DFT results

At the DFT-r2SCAN level, an In atom (with a share of the trapped electrons; neighbours O at 2.13, 2.24, 2.25, 2.26 and 2.31 Å; nearest metal In at 2.89 Å; 2.47 Å from the defect) at an O vacancy holding one H (charge -1; as H on metal; the missing O was bonded to 4 In; nearest metals In at 2.1 Å, In at 2.1 Å, In at 2.5 Å, In at 2.6 Å and In at 2.8 Å) in a-In–Ga–Zn–O with cation ratio In:Ga:Zn = 3:1:1 (remark: a learned potential made the glass; it may ionize in a larger cell; metals trap two of the electrons, and in HSE06 such forms are almost never as stable as charge +1) shows a change in s-orbital occupation in the atomic sphere relative to the same atom in the defect-free structure of 0.07.